formula  case  functional  remark  result
initially bare cubic TaN(100), then modified (added F: 7.8 per nm²)  recoil ejection of F from the surface, kick along the outward normal to the F atom, which has 1 F-Ta bond to the surface and is outermost, 0.77 nm² cell at 0 K  RPBE on r2SCAN geometries  not checked against measurements  energy required to fully detach neutral F without re-optimisation of any atomic positions 5.53 eV
Si₃H₈* → SiH₃SiHSiH₃* + H* on Si-terminated CoSi₂(111) with 3.4 EtCp nm⁻² preadsorbed  slab area 1.49 × 10⁻¹⁴ cm² per cell  rev-vdW-DF2  this method missed its lab check on clean surfaces' barriers; the layer has a lower arrangement that the search missed  energy barrier for the surface reaction from the adsorbed initial state 1.94 eV; transition-state energy referenced to the vapor-phase reactant 1.49 eV
zircon-type O₄SiZr  complex of a substitutional nitrogen impurity at the oxygen site and a substitutional nitrogen impurity at the oxygen site, charge +1, spin 1/2, about C1 symmetry, nucleus: Zr with 7 O at 2.10 to 2.29 Å and 1 N at 2.43 Å, 3.3 Å from the atom with the most spin  r2SCAN on HSE06 geometries  a lower, rearranged state exists; the isotropic part lacks core polarization; in a test radical the isotropic part was over 25% off the all-electron value  ⁹¹Zr anisotropic hyperfine coupling constant b (A∥ = a + 2b) -5.62 MHz
TiF₄/m-HfO₂(1̄11) (clean surface)  associative (non-dissociative) adsorption at 0.76 nm⁻²  ωB97M-V//r2SCAN+rVV10  not checked against measurements  binding energy to the surface (negative if bound) -3.08 eV